compound & space group & functional & density [g/cm³] & states at Fermi level [per eV per atom] \\
\hline
LiDyPb2 & P4/mmm & GGA-PBEsol & 9.90 & 0.43 \\